Calculated properties

In2 O6 Zn3 (No. 160) by DFT-r2SCAN -> me* in the ab plane 0.21 m_0, electron m* (∥ c) 0.20 m_0
Mg1 S3 Sr2 (No. 62) by DFT-r2SCAN -> electron effective mass along b 0.36 m_0, electron m* (∥ a) 0.53 m_0, electron m* (∥ c) 0.76 m_0
Ag1 At1 In2 Te3 (No. 8) by r²SCAN+rVV10 -> electron effective mass along b 0.15 m_0, electron mass 16° off the c-axis 0.18 m_0, electron eff. mass (16° off the (100) normal) 0.24 m_0
C6H12Br2N4NiO2 (No. 14) by r²SCAN+rVV10 -> electron effective mass along b 6.0 m_0
Ag5 F12 Fe2 (No. 12) by r²SCAN+U -> electron m* (∥ a) 4.0 m_0, electron effective mass along b 6.7 m_0
Br1 Cl1 In2 (No. 38) by r²SCAN+rVV10 -> electron m* (∥ a) 0.16 m_0, electron effective mass along b 0.33 m_0, electron m* (∥ c) 0.39 m_0
ammonium pentazolate (NH4N5) (No. 54) by r²SCAN+rVV10 -> electron m* (∥ a) 3.5 m_0, electron m* (∥ c) 4.7 m_0, electron effective mass along b 5.6 m_0
Cr1 P2 Rb1 S3 Se4 (No. 5) by r²SCAN+rVV10 -> electron effective mass along b 1.6 m_0, effective mass of electrons at an angle of 12° to the normal of the ab plane 5.7 m_0, electron effective mass at 12° from the a axis 9.3 m_0
RbKRe2O8 (C2/m) by DFT-r2SCAN -> electron mass 9° off the c-axis 4.0 m_0, electron eff. mass (9° off the (100) normal) 6.2 m_0, electron effective mass along b 9.8 m_0
yttrium fluoride (YF3) (No. 63) by DFT-r2SCAN -> electron effective mass along b 1.2 m_0, electron m* (∥ a) 1.6 m_0, electron m* (∥ c) 2.3 m_0
C2 O6 Rb2 Sr1 (No. 166) by DFT-r2SCAN -> me* in the ab plane 0.60 m_0, electron m* (∥ c) 0.82 m_0
Bi2 Co2 Sc1 Ta1 (No. 31) by DFT-r2SCAN -> electron m* (∥ c) 1.1 m_0, electron m* (∥ a) 1.5 m_0, electron effective mass along b 1.7 m_0
Fe3 Mn3 O16 Te2 (No. 1) by r²SCAN+U -> electron effective mass at 3° from the a axis 1.6 m_0, effective electron mass at 3° to the b* axis 1.9 m_0, conduction-band effective mass normal to the (001) plane 41 m_0
Cs2 Se3 Th1 (No. 12) by r²SCAN+rVV10 -> electron eff. mass (2° off the (100) normal) 0.95 m_0, electron effective mass along b 0.98 m_0, electron mass 2° off the c-axis 1.4 m_0
Na1 Rb3 Te2 (No. 72) by r²SCAN+rVV10 -> electron m* (∥ a) 0.26 m_0, electron effective mass along b 0.27 m_0, electron m* (∥ c) 0.29 m_0
Ba2 Cd1 Ce1 S5 (No. 36) by r²SCAN+rVV10 -> electron m* (∥ a) 15 m_0